Calculated properties

gaseous pyrrolidine
functional: binary-encounter-Bethe (BEB) theory on Hartree-Fock orbitals with an ωB97M-V threshold
peak total electron-impact ionization cross section: 12.4 Å²

RuF5 + Si2H6 → RuHF4 + SiH3SiH2F (gas-phase ligand exchange)
functional: PW6B95-D3(BJ)//ωB97X-D3(BJ)
remark: not checked against measurements
reaction enthalpy at 298 K: -202.2 kJ/mol

bare Cu(111) slab, reaction Hf(OiPr)4 → C12H27HfO4* + H* (by C-H scission; Hf(OiPr)4 = tetraisopropoxohafnium) at a full inhibitor layer of aniline (bound by aniline → C6H6N* + ½ H2; 5.4 per nm²), cell footprint 1.48 nm²
functional: r2SCAN+rVV10
remark: a surface atom is drawn up, over an unknown barrier; an unconfirmed saddle; the inhibitors move aside, over an unknown barrier
Bader charge of the reacting C atom at the transition state: 0.84 e
Bader charge of the reacting H atom at the transition state: -0.48 e

CHNH* dissociation into CH* and NH* on Ni(111)
functional: RPBE//rev-vdW-DF2
activation barrier from the adsorbed reactant: 0.93 eV

hexagonal tantalum nitride (space group P-6m2), freestanding 1.27-nm-thick (10-10)-oriented thin film, 10 atomic layers thick, inequivalent surfaces, Ta termination on top
functional: PBEsol + non-self-consistent spin-orbit coupling on rescaled r2SCAN geometries
remark: a slightly lower magnetic state may exist
density of states at the Fermi level: 0.365 states/(eV atom)

gas-phase reaction Sn(OEt)2 → Sn(OEt) + OEt
functional: a collision-limit estimate on ωB97M-V//PBE0-D3(BJ)
remark: not checked against measurements
log10 of an upper bound on the high-pressure rate constant in s⁻¹ (200 °C): -17.4
log10 of an upper bound on the high-pressure rate constant in s⁻¹ (300 °C): -10.9
log10 of an upper bound on the high-pressure rate constant in s⁻¹ (400 °C): -6.3

low-cristobalite SiO2 (101) facet terminated by single silanols at 4.9/nm², C atom (in C7H11Ru; bonded to H, 2 C and Ru) of the adsorbed product of the step O-H* + Ru(EtCp)(dmpd) → O-Ru(dmpd)* + EtCpH (dmpd = 2,4-dimethylpentadienyl), adsorbed at an areal density of 0.61/nm²
functional: r2SCAN+rVV10
remark: the product may have lower forms
bond length C-H: 1.09 Å
shortest bond length C-C: 1.42 Å
longest bond length C-C: 1.44 Å
bond length C-Ru: 2.13 Å
height above the adsorbate-free surface's top heavy atom: 3.2 Å

bare m-HfO2(-111) surface, surface Hf atom (bonded to 6 O, and to Cl of the adsorbate; 1.3 Å below the adsorbate-free surface's top heavy atom; one of 2 alike) beside intact adsorbed BCl3, adsorbed at an areal density of 0.76/nm²
functional: r2SCAN+rVV10
shortest bond length Hf-O: 2.08 Å
longest bond length Hf-O: 2.18 Å
bond length Hf-Cl (to the adsorbate): 2.71 Å

neutral loss of CO on electron ionization of gaseous MnCl(CO)2 (products: MnCl(CO)⁺ + CO + 2 e⁻)
functional: CCSD(T)//ωB97X-D3(BJ)
remark: not checked against measurements
thermochemical threshold energy at 0 K: 7.59 eV

isolated system of one neutral fluorine atom and one neutral yttrium atom, classical trajectories on the repulsive branch of the lowest potential curve found, at the stated c.m. energy
functional: scalar-relativistic PBE0
remark: not checked against measurements
momentum-transfer cross section (at 100 eV): 2.73 Å²
momentum-transfer cross section (at 300 eV): 1.67 Å²
momentum-transfer cross section (at 1000 eV): 0.834 Å²
momentum-transfer cross section (at 3000 eV): 0.374 Å²

GaN constrained to the flat-layered hexagonal structure and containing 6.25% Zn on a cation basis plus compensating V_N on 2.08% of the N sublattice, zero external stress, random alloy modelled by one Ga45Zn3N47 SQS
functional: PBEsol
remark: not checked against measurements
energy relative to the wurtzite phase: 422.5 meV per formula unit

coincidence interface of Mo(110) with bcc Ta(110), 9:8 surface unit cells, twist angle 19.5°, in-plane strain in Ta of 1.1% and 1.1%
functional: r2SCAN
remark: not checked against measurements; an idealized interface; a lower structure may exist; an atom of the conductor has entered the other material
work of cleaving inside the Mo, leaving its interfacial layer attached: 6.02 J/m²

free-standing (011) slab of monoclinic (P21/c) Hf0.5Zr0.5O2 with 8 cation layers, Hf and Zr alternating plane by plane, 3 surface O swapped for 2 F apiece on each side of a cell of area 38 Å²
functional: r2SCAN+rVV10
remark: not checked against measurements
mean bond length of O bound to 3 cations (at the face with the lower vacuum level): 2.08 Å
mean Bader charge of O bound to 3 cations (at the face with the lower vacuum level): -1.28 e

MoOF3 on O/Mo(110) at an O precoverage of 10.7 atoms/nm², 1.12 nm² of surface per periodic cell
functional: r2SCAN+rVV10//rev-vdW-DF2
remark: the same calculation in rev-vdW-DF2 missed its lab check on clean surfaces; the layer rearranges into a higher form than its reference, and a lower one may exist; the layer has a lower arrangement that the search missed
adsorption energy (negative if bound): -2.98 eV
change in adsorption energy from the clean surface (positive if weaker): 1.57 eV

amorphous indium gallium zinc oxide with an atomic ratio of In:Ga:Zn = 4:2:3, In atom (neighbours O at 2.08, 2.11, 2.14, 2.14 and 2.24 Å; nearest metal In at 3.19 Å), melt-quench model no. 3, without defects
functional: r2SCAN
remark: not checked against measurements; a learned potential made the glass
initial-state In 1s binding-energy shift (relative to its element's mean in the defect-free film): 0.01 eV

gas-phase protolysis Rh(Me-amd)(CO)2 + HCOOH → Rh(HCOO)(CO)2 + HMe-amd, HMe-amd: N,N'-dimethylacetamidine, Me-amd: N,N'-dimethylacetamidinate
functional: transition-state theory with Eckart tunneling on PW6B95-D3(BJ)//ωB97X-D3(BJ)
remark: the same calculation in ωB97M-V missed its lab check on rates; overstated, as the saddle lies below the reactants
log10 of the rate constant in cm³ molecule⁻¹ s⁻¹ (100 °C, high-pressure limit): -17.7
log10 of the rate constant in cm³ molecule⁻¹ s⁻¹ (200 °C, high-pressure limit): -17.3
log10 of the rate constant in cm³ molecule⁻¹ s⁻¹ (300 °C, high-pressure limit): -16.9
log10 of the rate constant in cm³ molecule⁻¹ s⁻¹ (400 °C, high-pressure limit): -16.7

isolated system of one neutral magnesium atom and one neutral osmium atom, b = 0 trajectory on the lowest electronic state found, as a function of relative translational energy
functional: scalar-relativistic r2SCAN
remark: not checked against measurements
distance of closest approach (at 300 eV): 0.773 Å
distance of closest approach (at 1000 eV): 0.546 Å
distance of closest approach (at 3000 eV): 0.3776 Å

perovskite NaTaO3, (001) film at -3% biaxial strain, space group Pna21, pseudocubic axes a ≤ b
functional: LDA
remark: the same calculation in PBEsol on the r2SCAN+rVV10 structure missed its lab check
optical permittivity along a: 5.28
optical permittivity along b: 5.28
optical permittivity along c: 5.24

N dopant at the O site of amorphous In-Zn-O with cation ratio In:Zn = 2:1, averaged over 4 sites where the replaced O was coordinated by 3 In and 1 Zn
functional: HSE06
remark: a learned potential made the glass; not checked against measurements, and a related check on crystals missed; the RPA puts such levels lower in energy
transition level below conduction band (+1/-1): 0.17 eV

NbN (space group P-6m2), Mo migration by the vacancy mechanism, on Nb's site, paired with a vacancy of Nb
functional: r2SCAN
remark: not checked against measurements
solute-vacancy binding energy (positive if they attract): 0.09 eV

Al(N(CH3)2) adsorbed on Al-terminated Al3Ta(110)
functional: rev-vdW-DF2
work function change on adsorption (one adsorbate per 1.4 nm²): -0.44 eV
highest harmonic wavenumber of the adsorbate: 2981 cm-1

gas-phase reaction Zn(NEtMe)2 + H2S → Zn(NEtMe)(SH) + HNEtMe
functional: PBE0-D3(BJ)
remark: not checked against measurements
reaction enthalpy at 298 K: -81.7 kJ/mol
reaction entropy at 298 K and 1 bar: 32 J/(mol K)

SiBr3N(CH3)2* dissociation to SiBr2N(CH3)2* + Br* over Si-terminated TiSi(210) (lattice constants b < c < a)
functional: rev-vdW-DF2
remark: this method missed its lab check; the saddle is mainly another motion than the bond's breaking
activation barrier from the adsorbed reactant: 0.26 eV
energy of the transition state relative to the gas-phase reactant: -0.77 eV

the aqueous cleavage of the Si-O bond of Si(OH)-O at a bridgehead of the cage Si(OSiH2O)3SiH (a cluster model of SiO2) by OH⁻, 3 further explicit waters, etchant at 1 mol/L, associative path
functional: B3LYP-D4/C-PCM
remark: this method missed its lab check
Gibbs energy rise at 25 °C (between the two points that set ωB97M-V's barrier): 76.2 kJ/mol

bare Si(100), with buckled dimers (p(2×2)), surface Si atom (bonded to 3 Si, and to C and Al of the adsorbate; 0.4 Å below the adsorbate-free surface's top heavy atom) beside intact adsorbed AlHMe2, coverage 0.85 per nm²
functional: r2SCAN ΔSCF on r2SCAN+rVV10 geometries
remark: its lab check passed, but had no case like this; at best metastable, as a reacted form is lower
core-level Si 2p3/2 binding energy (from the vacuum level of the adsorbate-free surface, calibrated to one measured line): 105.05 eV
core-level Si 2p3/2 binding-energy shift (relative to the substrate's own line): 0.81 eV
initial-state part of the Si 2p3/2 shift (relative to the substrate's own line): 0.74 eV
final-state (screening) part of the Si 2p3/2 shift (relative to the substrate's own line): 0.07 eV

the gas-phase dissociation SnCl(NH2)2 → SnCl(NH2) + NH2
functional: ωB97M-V//ωB97X-D3(BJ)
remark: not checked against measurements
bond dissociation energy at 0 K: 1.18 eV

glassy InGaZnO4, O atom (bonded to 2 Ga and 2 Zn; 3.41 Å from the defect) at an O vacancy holding two H (charge 0; as two H on metals; the missing O was bonded to 2 Ga and 1 Zn; nearest metals Ga at 1.9 Å, Zn at 2.1 Å, Ga at 2.5 Å, Ga at 3.1 Å and Zn at 3.4 Å)
functional: HSE06 on r2SCAN geometries
remark: such values missed their lab check; a learned potential made the glass
quadrupole coupling C_Q of ¹⁷O: 3.27 MHz

the gas-phase reaction GeMe2F2 → GeMeF2 + Me
functional: ωB97M(2)//PBE0-D3(BJ)
bond dissociation enthalpy at 298 K: 350.6 kJ/mol

amorphous In-Ga oxide (In:Ga = 2:1), O atom (bonded to 2 In and 1 Ga at 1.85 to 2.25 Å), defect-free, quenched sample 1
functional: r2SCAN
remark: such values missed their lab check; a learned potential made the glass
quadrupole coupling C_Q of ¹⁷O: -2.45 MHz
field-gradient asymmetry η: 0.66

the aqueous cleavage of the Ge-F bond of Ge(OH)3-F by acid hydrolysis with H3O⁺, 3 further explicit waters, etchant at 1 mol/L, associative path
functional: ωB97M-V/SMD//B3LYP-D4
remark: this method missed its lab check; probably too high, as the hydronium must stay beside the bond
Gibbs energy barrier at 25 °C (largest rise from the reactants or any minimum reached first): 70.0 kJ/mol
log10 of the Eyring rate per bond in s⁻¹ (25 °C, 1 mol/L of etchant): 0.5
log10 of the second-order Eyring rate constant per bond in L mol⁻¹ s⁻¹ (25 °C, dilute limit): 0.5

gas-phase dissociative electron attachment e⁻ + GaMe(nBu) → GaMe + nBu⁻
functional: PBE0-D3(BJ)//ωB97X-D3(BJ)
remark: not checked against measurements
thermochemical threshold energy at 0 K: 1.43 eV

aqueous cleavage of the B-N bond of B(OH)2-NHBH2 (a cluster model of boron nitride) by HF, extra explicit waters: 3, etchant: 1 M, mechanism: associative
functional: B3LYP-D4/C-PCM
remark: this method missed its lab check
Gibbs energy rise at 25 °C (between the two points that set ωB97M-V's barrier): 68.6 kJ/mol